DFT results

Compound; Symmetry; Functional; Result; experiment
calcium hydroxychloride (Ca(OH)Cl); P6_3mc; r2SCAN; "calculated density 2.42 g/cm³; ΔE vs. competing phases -62 meV/atom; atomization energy per atom 4.49 eV/atom"; -
Bi2Fe4O9; Pbam; r2SCAN+U; "calculated density 6.35 g/cm³; ΔE vs. competing phases 0 meV/atom"; density 6.51 g/cm³ (orthorhombic, ceramic)
cadmium hexafluorozirconate (CdZrF6); Fm-3m; r2SCAN; "calculated density 3.48 g/cm³; ΔE vs. competing phases 37 meV/atom; atomization energy per atom 4.94 eV/atom"; -
AgFe2Mo3O12; P-1; r2SCAN+U; "calculated density 4.52 g/cm³; ΔE vs. competing phases 19 meV/atom"; -